{"compound": "the reaction Rh(CH2CHCH2)3* + H* → Rh(CH2CHCH2)2* + CH3CHCH2* on Rh(111) precovered with 12.7 H per nm²", "system": "1.57 nm² cell", "method": "optB88-vdW//rev-vdW-DF2", "remark": "the same calculation in rev-vdW-DF2 missed its lab check on clean surfaces' barriers; the path may rise further; only an estimate, as no saddle converged", "energy barrier measured from the isolated adsorbed reactants [eV]": 0.46}
{"compound": "cyclo[C(CHCH2)CHCHCHCH]* + O* → cyclo[C(CHCH)CHCHCHCH]* + OH* on Ru(0001)", "method": "optB88-vdW//rev-vdW-DF2", "remark": "the same calculation in rev-vdW-DF2 missed its lab check", "energy barrier measured from the isolated adsorbed reactants [eV]": 1.67}
{"compound": "the reaction MoO(C2H5)F3* + H* → MoOF3* + C2H6* on Mo(110)", "method": "rev-vdW-DF2", "remark": "this method missed its lab check", "energy barrier measured from the isolated adsorbed reactants [eV]": 1.09}